Calculated properties

## TaNbN2 [C2]
LDA results
remark: doubtful
hole effective mass (harmonic mean over directions): 0.772 m_e

## CdZnSnO4 (cadmium zinc tin oxide) [#74]
PBEsol+U results
remark: doubtful: the gap is so narrow that the bands may be inverted
hole effective mass (harmonic mean over directions): 1.488 m_e

## Al2Ga2SbAs3 [#42]
PBEsol+D3(BJ) results
hole effective mass (harmonic mean over directions): 0.106 m_e

## BaScAlB2O7 [R3]
PBE results
remark: doubtful
hole effective mass (harmonic mean over directions): 8.457 m_e

## Sn2Ge6TeSSe6 [Cm]
r2SCAN results
hole effective mass (harmonic mean over directions): 0.444 m_e

## AlCl3 [C2/m], sheet, 3 layers
r2SCAN+D3(BJ) results
hole effective mass (harmonic mean over directions): 1.820 m_e

## BiSbSeTe2 [#160]
RPBE+D3 results
hole effective mass (harmonic mean over directions): 0.249 m_e
polycrystalline shear modulus in the Voigt-Reuss-Hill approximation: 19.19 GPa
E_VRH: 47.19 GPa
second-order elastic constant C11: 72.63 GPa
second-order elastic constant C12: 20.54 GPa

## CdHgZn2S4 (cadmium mercury zinc sulfide) [#8]
PBEsol results
hole effective mass (harmonic mean over directions): 0.305 m_e
polycrystalline shear modulus in the Voigt-Reuss-Hill approximation: 22.60 GPa
E_VRH: 60.97 GPa
νH: 0.349
vL (polycrystal): 4.248 km s⁻¹

## Ga2TeSe [P3m1]
PBE+D3(BJ) results
hole effective mass (harmonic mean over directions): 0.175 m_e
polycrystalline shear modulus in the Voigt-Reuss-Hill approximation: 17.85 GPa
E_VRH: 44.47 GPa
second-order elastic constant C11: 77.47 GPa
second-order elastic constant C12: 20.93 GPa

## BN [#42], sheet, thickness of 3 layers
non-SCC DFTB+LJ (tight binding) results
hole effective mass (harmonic mean over directions): 0.652 m_e

## beta-V2O5, sheet, thickness of 2 layers
PBE+D3(BJ) results
remark: doubtful
hole effective mass (harmonic mean over directions): 3.319 m_e

## ZrSSe [C2/m]
rev-vdW-DF2 results
hole effective mass (harmonic mean over directions): 0.368 m_e

## Na5CuSb2 [R-3m]
PBEsol results
hole effective mass (harmonic mean over directions): 0.420 m_e
highest Gamma-point phonon wavenumber of the calculated cell: 256.4 cm⁻¹

## orthorhombic SiP2 [Pbam], sheet, 1 layer
LDA results
hole effective mass (harmonic mean over directions): 1.817 m_e

## O1-NiO2 [#164], sheet, thickness of 4 layers
LDA results
remark: doubtful
hole effective mass (harmonic mean over directions): 3.123 m_e

## ZnK4AsP [#160]
PBEsol results
remark: doubtful
hole effective mass (harmonic mean over directions): 2.268 m_e

## Sr4ZrSn3O12 (strontium zirconium tin oxide) [#83]
PBEsol results
remark: doubtful
hole effective mass (harmonic mean over directions): 2.268 m_e

## TiGe2O6 [#15]
revTPSS results
hole effective mass (harmonic mean over directions): 2.322 m_e

## TiSiO4 [I41md]
r2SCAN results
hole effective mass (harmonic mean over directions): 1.556 m_e

## ZnSnO3 (zinc tin oxide) [#155]
r2SCAN+D3(BJ) results
hole effective mass (harmonic mean over directions): 1.647 m_e

## Mo3S4Se2 [Cm]
PBE+D3(BJ) results
hole effective mass (harmonic mean over directions): 0.759 m_e
polycrystalline shear modulus in the Voigt-Reuss-Hill approximation: 42.86 GPa
E_VRH: 103.7 GPa
νH: 0.210

## Bi4Te3SSe2 [#6]
optB88-vdW results
remark: doubtful
hole effective mass (harmonic mean over directions): 0.164 m_e

## As2SSeBrCl [Pm]
LDA results
remark: doubtful
hole effective mass (harmonic mean over directions): 1.836 m_e

## PbCdI4 (lead cadmium iodide) [#10]
LDA results
remark: doubtful
hole effective mass (harmonic mean over directions): 1.143 m_e

## AlIn3O6 (aluminum indium oxide) [#146]
LDA results
remark: doubtful
hole effective mass (harmonic mean over directions): 2.374 m_e

## Ca4SbAsSe [#156]
PW91 results
remark: doubtful
hole effective mass (harmonic mean over directions): 4.386 m_e

## K2TaNbS6 (potassium tantalum niobium sulfide) [#6]
PBEsol results
remark: doubtful: the gap is so narrow that the bands may be inverted
hole effective mass (harmonic mean over directions): 0.646 m_e

## Cd2AsP3 [#5]
PBEsol results
remark: doubtful
hole effective mass (harmonic mean over directions): 0.637 m_e

## SnHfZnMgO6 [#146]
PBEsol results
hole effective mass (harmonic mean over directions): 2.597 m_e
polycrystalline shear modulus in the Voigt-Reuss-Hill approximation: 84.43 GPa
E_VRH: 218.3 GPa
second-order elastic constant C11: 305.2 GPa
second-order elastic constant C12: 132.1 GPa
second-order elastic constant C13: 114.3 GPa

## Sr2ZrSnO6 (strontium zirconium tin oxide) [#87]
PBE results
remark: doubtful
hole effective mass (harmonic mean over directions): 2.381 m_e

## Cs2ClBr [#166]
r2SCAN+SOC results
remark: doubtful
hole effective mass (harmonic mean over directions): 2.550 m_e

## InScGa2O6 (indium scandium gallium oxide) [#146]
PBEsol results
remark: doubtful
hole effective mass (harmonic mean over directions): 1.895 m_e